DFT results

compound & space group & system & method & remark & result \\
\hline
Ti4Fe4CoIr3In4 & P-43m & - & PBEsol & - & volume 14.2 Å³/atom \\
(010) TiIn2F6 surface & C2/m & film thickness 3.8 Å & PBEsol & - & theoretical band gap 2.71 eV \\
Y2MgTe4 & I4_1/amd & Se on the Te site, substitution level 1/16 & vdW-DF-C09 & doubtful: it includes the strain energy of another functional's geometry & substitution energy -0.85 eV \\
ordered Ba0.75Sr0.25Mg & P4/mmm & neutral interstitial H atom, 32-atom supercell & HSE06 & - & density of states within about 0.4 eV of the Fermi level 0.794 states/eV per atom \\
Pt4Ni3CoFe4 & Imm2 & - & GAM & - & density of states within about 0.4 eV of the Fermi level 0.707 states/eV per atom; spin polarisation near the Fermi level -60.11 %; largest spin moment on one atom 3.179 μB \\
(010) ordered W0.5Mo0.5GeSi surface & Amm2 & film thickness 6.9 Å & r2SCAN & - & surface energy 2.07 J/m2 \\
ordered Hf0.5Ti1.5CN & P4mm & vanadium on the Ti site (site 1 of 3), substitution level 1/12 & TASK & - & density of states within about 0.4 eV of the Fermi level 0.254 states/eV per atom; spin polarisation near the Fermi level -1.76 %; net spin moment of the cell 1.344 μB; largest spin moment on one atom 2.007 μB \\
Ni7HfAs2 & I4/mmm & - & PET-OMAD-S (machine-learned potential) & - & volume 12.9 Å³/atom \\
Cu10Pt2PdCo & Pm & - & BLYP & - & net moment 0.11 μB/atom \\
TiBaP2S8 & P-3 & - & GW (G₀W₀@r2SCAN) & - & theoretical widest gap near the Fermi level 1.889 eV; theoretical gap between filled and empty levels 1.889 eV \\
TiIn2O3 & Pnma & - & PBEsol & - & theoretical smallest direct gap 1.341 eV \\
RhIr4Y2B4 & Fmmm & Pd on the Ir site (site 1 of 2), substitution level 1/12 & HSE06 & - & substitution energy 1.02 eV \\
Hf5Ge3N & P6_3/mcm & - & r2SCAN & - & lattice constant a 7.880 Å; lattice constant c 5.580 Å \\
(010) ordered Cd0.75Zn0.25S0.75Se0.25 surface & Cm & film thickness 10.2 Å & r2SCAN+D3(BJ) & doubtful: it includes the strain energy of another functional's geometry & surface energy 0.49 J/m2 \\
Pt3RhLa2Si4 & C222 & Ca on the La site, substitution level 1/6 & MACE-MPA-0 (machine-learned potential) & - & substitution energy 0.85 eV \\
SrMg2Pt & Cmcm & - & PBEsol & without LO-TO splitting & top optical phonon 267 cm-1 \\